Calculated properties

compound  space group  theory  dense-line contrast of the mask [%]  mask-induced best-focus difference between two pitches [nm]
Ti₃CBi  No. 63  Meep, on r2SCAN  92.2  9.5
NiCu3  Cmmm  Meep, on r2SCAN  94.3  11.3
Sr4Te3  Pm-3m  Meep, on r2SCAN with the gap of HSE06  97.4  5.7
Nb5Ge3  P63/mcm  Meep, on r2SCAN+rVV10  95.0  5.3
Y₂Ir₂O₇  No. 227  Meep, on r2SCAN  99.9  14.1
Cr3Si-type V₃Pt  -  Meep, on r2SCAN  92.4  10.0
MgZr₈  No. 12  Meep, on r2SCAN  93.0  15.3
Li2Ti3NbN6  C2/m  Meep, on r2SCAN  97.2  5.2
Ir₂SnSb  No. 26  Meep, on r2SCAN+rVV10  93.3  6.5
NiGa2Se4  P-3m1  Meep, on r2SCAN with the gap of HSE06  97.5  5.3
PuNiIn₅  No. 123  Meep, on r2SCAN  92.4  13.9
PrNi₂Sn₂  No. 139  Meep, on r2SCAN  92.2  9.3
TbCuSb₂  No. 129  Meep, on r2SCAN  92.4  10.1
YPd₂O₄  No. 88  Meep, on r2SCAN  100  8.7
In₃Te₂Se₂  No. 12  Meep, on r2SCAN+rVV10  93.8  10.9
Ca₇Ge₃N₂  No. 65  Meep, on r2SCAN  94.5  14.6
Sr2LaCu4O8  Cmmm  Meep, on r2SCAN  99.9  12.7
Mg₂PtSi  No. 194  Meep, on r2SCAN  94.5  9.8
CaGdO₂  No. 166  Meep, on r2SCAN  99.9  15.3
CuPdO₂  No. 53  Meep, on r2SCAN with the gap of HSE06  99.9  7.3
La₅CO₄  No. 71  Meep, on r2SCAN  100  15.2
Ca₃Cu₂O₅  No. 71  Meep, on r2SCAN with the gap of HSE06  100  15.6
Mo₃Mn₃C  No. 227  Meep, on r2SCAN  92.4  9.0
CaFe₃Al₉  No. 12  Meep, on r2SCAN  91.3  13.9
BaAgIn₄  No. 63  Meep, on r2SCAN  94.1  18.1
ZrPt₂Cu  No. 123  Meep, on r2SCAN  92.7  10.7
Sc₄Mg₃Zn  No. 123  Meep, on r2SCAN  92.2  15.1
B2 RuAl  No. 221  Meep, on r2SCAN  99.9  15.8
La₇Sn₃N₂  No. 65  Meep, on r2SCAN  93.5  13.4
Sr₂CuFeO₃S  No. 129  Meep, on r2SCAN with the gap of HSE06  100  13.7
V₂N  No. 164  Meep, on r2SCAN  94.1  9.7
Mn₂Pd₅Cu  No. 139  Meep, on r2SCAN  94.1  13.3